Simulation summary

Formula & Symmetry & System & Theory & Remark & Surface energy [J/m2] \\
\hline
Au5Ag2In3 & C2/c & (001) surface, 7.7 Å film & hybrid DFT (HSE06) & doubtful: it includes the strain energy of another functional's geometry & 0.74 \\
(010)-oriented CsSnF$_2$Br surface & Cm & 10.7 Å film & BEEF-vdW & doubtful: it includes the strain energy of another functional's geometry & 0.15 \\
(0001)-oriented RhCu$_3$Ga$_3$ surface & P6$_3$/m & 4.1 Å film & DFT (r2SCAN) & - & 1.17 \\
(11$\bar{2}$0)-oriented MgTiN$_2$ surface & R$\bar{3}$m & 10.5 Å film & DFT-LDA & doubtful: it includes the strain energy of another functional's geometry & 2.74 \\